First-principles data

- RuMo₃Si₈ (space group Cmmm, no. 65): PET-OMat-S (machine-learned potential) GH 110.5 GPa, modulus of elasticity (Hill average) 271.3 GPa
- 2H-WSe₂ (space group P6₃/mmc, no. 194): PBE+D3(BJ) computed band-gap energy 0.9 eV [lab value: band gap = 1.2 eV (indirect)]
- ordered ZnS₀.₅Se₀.₅ (space group R3m, no. 160): SevenNet-0 (machine-learned potential) incompressibility 64 GPa
- InB₃N₄ (space group Pmm2, no. 25): PBE+D3(BJ) volume 11 Å^3/atom
- ordered W₀.₅Mo₀.₅Se₂, sheet: PBE0@PBE computed band-gap energy 2.8 eV
- Ge3Si3N8 (space group P-6), +1% biaxial strain in the (0001) plane: PBE E_strain 3.117 meV atom⁻¹, half-trace of the in-plane stress tensor (compression negative) 4.455 GPa
- ordered ZnSe₀.₅Te₀.₅ (space group R3m, no. 160): LDA incompressibility 62 GPa
- VTaO₄ (space group Cmc2₁, no. 36): PBEsol volume 11 Å^3/atom
- ordered Hf₀.₅Ti₀.₅O₂ (space group P4̄m2, no. 115): GLLB-SC computed smallest direct gap 4.366 eV
- GeSi₁₁ (space group Pmm2, no. 25), +1% uniaxial strain along [010]: MACE-MPA-0 (machine-learned potential) E_strain 0.789 meV atom⁻¹, longitudinal stress in uniaxial tension (+) or compression (−) 1.232 GPa
- příbramite (CuSbSe₂) (space group Pnma, no. 62): PBEsol hole effective mass (harmonic mean over directions) 0.983 m0
- ThHg₂ (space group P6₃/mmc, no. 194), -3.6% biaxial strain in the (10-10) plane: optB88-vdW density of states within about 0.2 eV of the Fermi energy 0.620 states/eV per atom
- KAsO₃ (space group Fd3̄m, no. 227), at 4 GPa: PBE+D3(BJ) (remark: doubtful: the gap is so narrow that the bands may be crossed or inverted) computed band-gap energy 0.0 eV
- CuSe (space group P4₂/mmc, no. 131): PBEsol minimum optical phonon frequency ω_min at the Γ point (imaginary modes negative) 110.8 cm^-1
- Ca₂TiNbO₆ (space group P4/mmm, no. 123): PBE total density of states (TDOS) at EF 0.208 states/eV per atom
- CuAlNCl (space group R3m): PET-OMat-S (machine-learned potential) volume 17 Å^3/atom